Task: estimate the GGA-PBEsol result for the band of the Si-H stretch of SiH bonded to three Si (one mode per cell) at the reacting site before the step Si-H* + BCl3 → Si-BCl2* + HCl on Si(100)-(2×1):H with one H bonded to each Si of every dimer (1.2 nm² per periodic cell).
Answer: ω$_{harm}$ 2095 cm⁻¹

Q: What does r²SCAN give for Al on Si's site next to Ge on Si's site in alpha-quartz SiO2 in P3221 (charge -1, C1 symmetry, local vibrational mode: the only one, mostly of atoms other than the defect's Al, in a phonon gap) (remark: its lab check passed, but had no case like this)?
A: The harmonic vibrational wavenumber is 959 cm⁻¹ and the harmonic vibrational frequency with ¹⁸O substituted for ¹⁶O at an O site 1.74 Å from the defect Al atom is 916 cm⁻¹.